At the HSE06 level, a neutral missing gallium atom (next to 1 N) in orthorhombic Ga5NAs4 (space group Imm2, no. 44) (30-atom supercell, elemental reference states) (remark: doubtful: it includes the strain energy of another functional's geometry) shows a defect formation enthalpy ΔHf of 3.81 eV. At the PET-OMat-S+D3(BJ) (machine-learned potential) level, a neutral missing sulfur atom in gunningite (H2ZnSO5) (36-atom supercell, elemental reference states) shows a defect formation enthalpy ΔHf of 13.76 eV. According to r²SCAN, a neutral missing antimony atom (site 1 of 7) in triclinic indium gallium antimonide In6GaSb7 (space group P1, no. 1) (28-atom supercell, elemental reference states) (remark: doubtful: it includes the strain energy of another functional's geometry) has a defect formation enthalpy ΔHf of 2.62 eV. According to r²SCAN, a neutral antimony-on-zinc antisite in monoclinic ZnSr2NSb (space group P2_1/m, no. 11) (30-atom supercell, elemental reference states) has a defect formation enthalpy ΔHf of 1.74 eV. At the r²SCAN level, a neutral gallium-on-titanium antisite in L21 GaFe2Ti (32-atom supercell, elemental reference states) (remark: doubtful: the cell may not be fully relaxed) shows a defect formation enthalpy ΔHf of 0.44 eV. At the LDA level, a neutral Ba vacancy in BaClBr (space group Pnma) (24-atom cell, from the pure elements) (remark: doubtful: it includes the strain energy of another functional's geometry) shows a defect formation enthalpy ΔHf of 8.10 eV. According to HSE06, a neutral As vacancy (next to 2 Ga and 2 In) in In2Ga3PAs4 (space group Cm) (30-atom cell, from the pure elements) (remark: doubtful: it includes the strain energy of another functional's geometry) has a defect formation enthalpy ΔHf of 3.03 eV. At the MACE-MPA-0 (machine-learned potential) level, a neutral carbon-on-gallium antisite in tetragonal yttrium iron gallium carbide YFe2Ga2C (space group P4/mmm, no. 123) (24-atom supercell, elemental reference states) shows a defect formation enthalpy ΔHf of 2.13 eV. According to HSE06+D3(BJ), a neutral missing hafnium atom in trigonal TaHfS2Te2 (space group P3m1, no. 156) (24-atom supercell, elemental reference states) (remark: doubtful: it includes the strain energy of another functional's geometry) has a defect formation enthalpy ΔHf of 5.09 eV. At the OFR2 level, a neutral niobium-on-mercury antisite in trigonal mercury niobium fluoride Hg2NbF6 (space group P-31m, no. 162) (27-atom supercell, elemental reference states) (remark: doubtful: it includes the strain energy of another functional's geometry) shows a defect formation enthalpy ΔHf of 2.56 eV. According to SevenNet-l3i5 (machine-learned potential), a neutral zirconium-on-iron antisite in tetragonal calcium zirconium iron silicide CaZrFe4Si4 (space group P4/mmm, no. 123) (40-atom supercell, elemental reference states) has a defect formation enthalpy ΔHf of 1.59 eV. At the MS1 level, a neutral missing magnesium atom in rhombohedral Ba-Mg-Al compound Ba2Mg3Al (space group R-3m, no. 166) (24-atom supercell, elemental reference states) (remark: doubtful: it includes the strain energy of another functional's geometry) shows a defect formation enthalpy ΔHf of 0.83 eV.